Calculated properties

Compound, Method, Remark, Thermochemical threshold energy at 0 K [eV]
electron-impact polar dissociation of NCl gas to Cl⁻ + N⁺, CCSD(T)//ωB97X-D3(BJ), not checked against measurements, 13.59
dissociative ionization of gas-phase GeCl(NH₂) by electron impact to give Ge(NH₂)⁺ + Cl + 2e⁻, B2GP-PLYP-D3(BJ)//ωB97X-D3(BJ), not checked against measurements, 10.96